Simulation summary

Crystal  Space group  Theory  Volume [Å³/atom]
orthorhombic La₂Pd₄Cu₃  Cmce  r2SCAN  17.9